DFT results

crystal, symmetry, theory, remark, formation energy [eV/atom], measured
RuTa2, #140, PET-OMat-S (machine-learned potential), -, -0.10, -
In2BNAs2, #8, HSE06, -, -0.04, -
NbMgI4, #166, rVV10, -, -0.90, -
CdCaSi, #129, PBEsol, -, -0.36, -
VTiZrS6, #156, LDA, doubtful: it includes the strain energy of another functional's geometry, -1.32, -
Ca2GeAl, #63, r2SCAN+D3(BJ)-ATM, -, -0.52, -
wurtzite GaAs, -, LDA, doubtful: it includes the strain energy of another functional's geometry, -0.32, GaAs (F-43m): formation enthalpy = -71 kJ/mol (298 K)
MnV3Hf2, #166, RPA@r2SCAN, -, -0.14, -
CuPSe, #31, HSE06, -, 0.05, -
Zn3Pd2NiRh3Al3, #44, AM05, doubtful: it includes the strain energy of another functional's geometry, -0.71, -
Li2TeS3, #9, r2SCAN, doubtful: it relaxed to a cell whose proportions differ from the given one's by over 8%, -0.81, -
Al3SbS4Se2, #8, SevenNet-0 (machine-learned potential), -, -0.79, -
RhFeBaP2, #119, AM05, -, -0.96, -
Ga3P2As, C2/m, PET-OMAD-S (machine-learned potential), -, -0.24, -
ZnCdMgO3, #164, HSE06, -, -1.71, -
KYSe2, #164, PET-OMat-S+D3(BJ) (machine-learned potential), -, -1.78, -
Co4Ca2B4ON, #65, PBEsol, -, -0.87, -
InHf5, #123, r2SCAN, -, -0.02, -
TiZrGeS6, #156, TPSS, doubtful: it includes the strain energy of another functional's geometry, -1.03, -
AlLa2CaO, #123, AM05, -, -1.32, -
GaPtHf, #194, PBEsol, -, -0.90, -
SnSi6C, #111, MS2, doubtful: it includes the strain energy of another functional's geometry, 0.34, -
CuZnBaSi, #160, HSE06, doubtful: it includes the strain energy of another functional's geometry, -0.21, -
NaRhS2, P-3m1, PET-OMAD-S (machine-learned potential), -, -0.81, -